Calculated properties

With rev-vdW-DF2, we obtain for WO3 (Pm-3m) (+2% uniaxial strain along [001]) a strain energy of 10.04 meV per atom and a uniaxial normal stress (compression negative) of 11.31 GPa. With MACE-MPA-0 (machine-learned potential), we obtain for Co5Cu (P-3m1) (-0.8% biaxial strain in the (0001) plane) a strain energy of 1.923 meV per atom and an average in-plane stress (tensile positive) of -3.562 GPa. Calculations on In5AlP2As4 (Pm) (under biaxial strain of -1.6% in the (001) plane) with PET-MAD-S 1.6 (machine-learned potential) yield a strain energy of 5.501 meV per atom and an average in-plane stress (tensile positive) of -2.114 GPa. With PBEsol, we obtain for ordered Sn0.25Ge0.75 (P3m1) (applied [1-100]–[11-20] shear of +1.5%) a strain energy of 0.612 meV per atom and a σ_shear of 0.439 GPa. Calculations on ordered Zr0.25Hf0.5Ti0.25S2 (C222) (+1% [001] uniaxial strain) with PBE yield a strain energy of 0.580 meV per atom and a uniaxial normal stress (compression negative) of 0.804 GPa. Calculations on ordered K0.8Na0.2Cl (C2/m) (under biaxial strain of +2% in the (001) plane) with SevenNet-l3i5+D3(BJ) (machine-learned potential) yield a strain energy of 2.569 meV per atom and an average in-plane stress (tensile positive) of 0.696 GPa. Calculations on ordered Hf0.5Zr0.5NbO4 (Pmm2) (+2.25% biaxial (001) strain at constant perpendicular cell length) with MACE-MPA-0 (machine-learned potential) yield a strain energy of 19.66 meV per atom and an average in-plane stress (tensile positive) of 11.87 GPa. Calculations on manganese(II) telluride (Cmcm) (under biaxial strain of +1.5% in the (001) plane) with CHGNet 0.3.0 (machine-learned potential) (remark: doubtful) yield a strain energy of 2.707 meV per atom and an average in-plane stress (tensile positive) of 1.318 GPa. Calculations on ordered In0.5Al0.5P0.5As0.5 (P3m1) (under biaxial strain of +0.5% in the (0001) plane) with GFN1-xTB (tight binding) yield a strain energy of 0.363 meV per atom and an average in-plane stress (tensile positive) of 0.632 GPa. Calculations on ordered In0.75Ga0.25Se (I-42m) (+1% biaxial (001) strain at constant perpendicular cell length) with CHGNet 0.3.0 (machine-learned potential) yield a strain energy of 0.672 meV per atom and an average in-plane stress (tensile positive) of 0.338 GPa. Calculations on ordered Hf0.25Zr0.75N (C2/m) (-2% [100] uniaxial strain) with PET-MAD-S 1.6 (machine-learned potential) yield a strain energy of 3.905 meV per atom and a uniaxial normal stress (compression negative) of -5.183 GPa. Calculations on lithium metatitanate (C2/c) (under biaxial strain of -2.4% in the (001) plane) with rigid-ion Morse (force field) yield a strain energy of 9.301 meV per atom and an average in-plane stress (tensile positive) of -7.310 GPa.